Simulation summary

| crystal | symmetry | case | theory | remark | step-edge binding energy E_b (most favourable terrace site to most favourable step site, positive for attraction to the step) [eV] | step energy change Δβ per unit length (F moved from terrace to step) [meV/Å] | log₁₀(θ_step/θ_terrace) for the most favorable step and terrace sites in the dilute Boltzmann limit at 25 °C | log₁₀(θ_step/θ_terrace) for the most favorable step and terrace sites in the dilute Boltzmann limit at 200 °C | log₁₀(θ_step/θ_terrace) for the most favorable step and terrace sites in the dilute Boltzmann limit at 400 °C |
|---|---|---|---|---|---|---|---|---|---|
| RuAl | Pm-3m, #221 | F atom adsorption on the (110) surface, surface: vicinal (5 4 -1) (no reconstruction), step-edge direction: [1-11], terrace width: 10.9 Å, coverage: 1 F per 10.3 Å of step | GGA-PBEsol | the same calculation in r2SCAN+rVV10 missed its lab check | 0.69 | -67 | 11.7 | 7.4 | 5.2 |